Calculated properties

| compound | symmetry | theory | net spin moment [μ_B/atom] |
|---|---|---|---|
| CoPt3Cu4 intermetallic | P-1 | r2SCAN meta-GGA | 0.3 |